SnGeScSb3Te8 (Pm) | PET-OMat-S (machine-learned potential) | volume per atom: 32.4 Å³ per atom
Al4Hf3C6 (R-3m) | vdW-DF-C09 | electronic DOS in a window of about ±0.4 eV centered on the Fermi energy: 0.138 states/eV per atom
SnSSe (P2/m, No. 10) | SevenNet-l3i5+D3(BJ) (machine-learned potential) | volume per atom: 24.5 Å³ per atom
Ba2RuSnO6 (P4/mmm, No. 123) | PBE (remark: not the ground state) | mass density: 6.991 g/cm³ | average nearest-neighbor distance: 2.214 angstrom | unit-cell edge length a: 4.100 angstrom | unit-cell edge length c: 8.342 angstrom | average of the 6 shortest interatomic distances from the Ru site: 2.048 angstrom
zirconium disulfide, freestanding sheet, under an in-plane biaxial strain of -1% | HSE06@PBE | computed band gap: 2.07 eV
WMoN2 (P3m1, No. 156) | PET-OMAD-S (machine-learned potential) | volume per atom: 9.9 Å³ per atom
L11 NiCu (R-3m, No. 166) | PBE | avg. Fermi velocity v_F: 3.568 10⁵ m/s
cadmium fluoride, freestanding sheet, ε = +3.2% along the shortest lattice translation, zero transverse strain | r2SCAN | average electron effective mass: 0.54 m_e